crystal & system & functional & average length of the stretching bonds [angstrom] \\
\hline
fully H-covered Si(110) surface (one terminal H per first-layer Si) & band of the Si-H stretch of SiH bonded to three Si (one mode per cell) at the reacting site before the step Si-H* + HfCl4 → Si-HfCl3* + HCl, 1.3 nm² cell & GGA-PBEsol & 1.508 \\